Formula	Symmetry	System	Theory	Lowest static phonon frequency in the supercell at 600 K (SCPH, machine-learned potential) [cm-1]	Lowest cell-doubling ω_static (SCPH, 600 K, MLIP) [cm-1]	Static frequency of the lowest Γ-point optical phonon at 600 K from SCPH with a machine-learned potential [cm-1]	Lowest static optical phonon frequency at Γ, if that mode is polar (SCPH, ML potential, 600 K) [cm-1]	SCPH anharmonicity parameter σ at T = 600 K with quantum nuclear motion, using a machine-learning interatomic potential	Volume at 600 K from SCPH with a machine-learned potential [Å³ per atom]
hexagonal AcZn3As3	P63/mmc, No. 194	temperature: 600	PET-OMat, anharmonic (SCPH), on a structure that the potential relaxed and DFT didn't	-9	43	-9	-9	0.41	24.59